baddeleyite (ZrO₂), Ta atom occupying a Zr lattice site; r²SCAN with HSE06 band edges + a polaron self-interaction correction (remark: this method missed its lab check on levels); zero-phonon transition energy for hole capture by the q = 0 defect: 4.31 eV; Franck-Condon shift dFC for capture of a hole by a center of charge 0: 0.72 eV; average phonon energy for hole capture in charge state 0: 80 meV; Huang–Rhys factor S (lower bound, hole capture, q = 0): 9.0; classical hole capture barrier from the configuration coordinate diagram (initial charge 0): 4.47 eV; 300 K emission peak width (FWHM) for capture of a VBM hole by the 0 charge state: 0.59 eV
Si₂ON₂ [No. 36], Ru interstitial; DD-RSH-CAM (remark: a lower state may be missing; a charge may not be stable; this method missed its lab check on levels); zero-phonon transition energy for hole capture by the q = 0 defect: 5.08 eV; Franck-Condon shift dFC for capture of a hole by a center of charge 0: 2.90 eV; average phonon energy for hole capture in charge state 0: 49 meV; classical hole capture barrier from the configuration coordinate diagram (initial charge 0): 0.41 eV; peak photon energy emitted if hole capture by the 0 charge state is radiative: 2.18 eV; 300 K emission peak width (FWHM) for capture of a VBM hole by the 0 charge state: 1.03 eV
polar orthorhombic HfO₂ [No. 29], Ta atom occupying a Hf lattice site; r²SCAN with HSE06 band edges (remark: this method missed its lab check on levels); zero-phonon transition energy for hole capture by the q = 0 defect: 4.61 eV; Franck-Condon shift dFC for capture of a hole by a center of charge 0: 0.90 eV; average phonon energy for hole capture in charge state 0: 76 meV; Huang–Rhys factor S (lower bound, hole capture, q = 0): 11.9; classical hole capture barrier from the configuration coordinate diagram (initial charge 0): 3.79 eV; 300 K emission peak width (FWHM) for capture of a VBM hole by the 0 charge state: 0.65 eV